Compound & Symmetry & Method & Result \\
\hline
Ag$_{4}$Ca$_{2}$Mg$_{3}$ & Cmce, orthorhombic & DFT (r2SCAN) & mean Bader basin volume V$_{Bader}$ of Ca 15.6 Å3; mean Bader basin volume V$_{Bader}$ of Mg 8.9 Å3; mean Bader basin volume V$_{Bader}$ of Ag 36.0 Å3 \\
C$_{5}$Sc$_{7}$ & C2/m, monoclinic & DFT (r2SCAN) & single-crystal elastic constant C44 9.2 GPa; single-crystal elastic constant C55 76.0 GPa; single-crystal elastic constant C66 80.8 GPa; single-crystal elastic constant C15 -7.5 GPa; single-crystal elastic constant C25 3.4 GPa; single-crystal elastic constant C35 6.6 GPa \\